crystal & symmetry & system & functional & remark & result \\
\hline
NaO2(010) surface & Pnnm & 13.9 Å thin film & PBEsol & - & electronic density of states near the Fermi level (within about 0.2 eV) 1.155 states/eV per atom \\
Ti3Se4(0001) surface & P6_3/m & 8.9 Å thin film & PBE & - & electronic density of states near the Fermi level (within about 0.2 eV) 0.847 states/eV per atom \\
NiCu5 & C2/m & - & r2SCAN & - & electronic density of states near the Fermi level (within about 0.2 eV) 0.393 states/eV per atom \\
Ta5NbC3N3(010) surface & Amm2 & 9.1 Å thin film & r2SCAN & - & electronic density of states near the Fermi level (within about 0.2 eV) 0.392 states/eV per atom \\
TaAs & P-6m2 & (11-20) surface, 11.8 Å film & PBE & - & electronic density of states near the Fermi level (within about 0.2 eV) 0.379 states/eV per atom \\
MgLaAuAl(110) surface & F-43m & 12.7 Å thin film & optB88-vdW & - & electronic density of states near the Fermi level (within about 0.2 eV) 0.603 states/eV per atom \\
hcp Cu(0001) surface & P6_3/mmc & 22.7 Å thin film & MS2 & - & electronic density of states near the Fermi level (within about 0.2 eV) 0.341 states/eV per atom \\
Ni3Sn(0001) surface & P6_3/mmc & 10.5 Å thin film & RPBE & doubtful & electronic density of states near the Fermi level (within about 0.2 eV) 0.834 states/eV per atom \\
o-ZrRuP(010) surface & - & 3.9 Å thin film & PBE & - & electronic density of states near the Fermi level (within about 0.2 eV) 0.812 states/eV per atom \\
L12 PtNi3 & Pm-3m & (111) surface, 10.6 Å film & PBEsol & doubtful & electronic density of states near the Fermi level (within about 0.2 eV) 1.741 states/eV per atom \\
Cr2SbTe(11-20) surface & P-6m2 & 8.0 Å thin film & LDA & - & electronic density of states near the Fermi level (within about 0.2 eV) 0.626 states/eV per atom; spin polarization around the Fermi energy 16.70 %; highest spin magnetic moment among all atomic sites 3.175 μ_B \\
Pt & - & - & PBE+rVV10L & - & electronic density of states near the Fermi level (within about 0.2 eV) 1.845 states/eV per atom; mean magnitude of the group velocity on the Fermi surface 4.184 10⁵ m/s \\
Ru2Pt(010) surface & Immm & 7.6 Å thin film & BLYP & - & electronic density of states near the Fermi level (within about 0.2 eV) 1.480 states/eV per atom \\
rutile RuO2(001) surface & - & 7.7 Å thin film & RPBE & - & electronic density of states near the Fermi level (within about 0.2 eV) 0.491 states/eV per atom \\
ScVSi4 & F222 & (110) surface, 4.1 Å film & r2SCAN & - & electronic density of states near the Fermi level (within about 0.2 eV) 0.487 states/eV per atom \\
CsCl-type NiMn(110) surface & - & 6.1 Å thin film & PBEsol & - & electronic density of states near the Fermi level (within about 0.2 eV) 0.818 states/eV per atom; spin polarization around the Fermi energy -9.78 %; highest spin magnetic moment among all atomic sites 3.567 μ_B \\
ZrMoN2(11-20) surface & P-6m2 & 8.9 Å thin film & PBEsol & - & electronic density of states near the Fermi level (within about 0.2 eV) 0.662 states/eV per atom \\
HfSTe & P3m1 & freestanding sheet, N = 4 layers & PBE & - & electronic density of states near the Fermi level (within about 0.2 eV) 0.169 states/eV per atom \\
Heusler LiIrGa2(110) surface & - & 10.6 Å thin film & PBEsol & - & electronic density of states near the Fermi level (within about 0.2 eV) 0.403 states/eV per atom \\
W3Ge2Si4(010) surface & Fmm2 & 13.8 Å thin film & PBE & - & electronic density of states near the Fermi level (within about 0.2 eV) 0.523 states/eV per atom \\
Cu3Al2 & - & film with its surfaces parallel to the (001) planes, ~8 Å thick ({210} of the parent cubic lattice), outermost Al replaced by Zn & LDA (VWN) & - & electronic density of states near the Fermi level (within about 0.2 eV) 0.367 states/eV per atom \\
D03 Cu3Al(110) surface & - & 4.1 Å thin film & r2SCAN & - & electronic density of states near the Fermi level (within about 0.2 eV) 0.410 states/eV per atom \\
δ-WN & P-6m2 & - & PW91 & - & electronic density of states near the Fermi level (within about 0.2 eV) 0.524 states/eV per atom; mean magnitude of the group velocity on the Fermi surface 6.925 10⁵ m/s \\
Au & - & - & PBE & - & electronic density of states near the Fermi level (within about 0.2 eV) 0.280 states/eV per atom; mean magnitude of the group velocity on the Fermi surface 13.57 10⁵ m/s \\